First-principles data

According to DFT (PBE), alpha-quartz SiO2 (space group P3221) (remark: doubtful: it includes the strain energy of another functional's geometry) has a total energy with respect to the Cc structure of -13.43 meV/atom.

At the GFN1-xTB (tight binding) level, Al2PAs (space group Cm) shows a total energy with respect to the Cc structure of 0.53 meV/atom.

At the PBE+D3(BJ) level, SnSSe (space group I212121) shows a total energy with respect to the Cc structure of 1.08 meV/atom.

According to DFT (PBE), LiAsSe2 (space group C2/m) (remark: doubtful: it includes the strain energy of another functional's geometry) has a total energy with respect to the Cc structure of 13.89 meV/atom.